First-principles data

[Sc(C₂O₄)(OH)(H₂O)₄](aq), pentagonal bipyramidal, singlet, ligand bound by 2 carboxyl O; ligand, in any protonation state: oxalate by ωB97M-V/SMD//B3LYP-D4 with no outer waters → intrinsic atomic orbital partial charge on scandium 1.38 e, q_IAO(oxalate) -1.48 e, mean q_IAO per H₂O ligand 0.16 e, hydroxide ligand IAO charge -0.52 e, maximum hydrogen IAO charge 0.436 e
[ScCl₂(OH)(H₂O)₃](aq), dist. oct., spin mult. 1 by ωB97M-V/SMD//B3LYP-D4 with no outer waters → intrinsic atomic orbital partial charge on scandium 1.15 e, average Cl ligand charge (IAO) -0.57 e, mean q_IAO per H₂O ligand 0.16 e, hydroxide ligand IAO charge -0.50 e, maximum hydrogen IAO charge 0.437 e
[Sc(C₆H₅O₇)(H₂O)₄](aq), distorted pentagonal bipyramidal, singlet, ligand bound by 1 alcohol O and 2 carboxyl O, protonated at carboxyl O; ligand, in any protonation state: citrate by ωB97M-V/SMD//B3LYP-D4 with no outer waters → intrinsic atomic orbital partial charge on scandium 1.39 e, IAO charge on the citrate ligand -2.07 e, mean q_IAO per H₂O ligand 0.17 e, maximum hydrogen IAO charge 0.438 e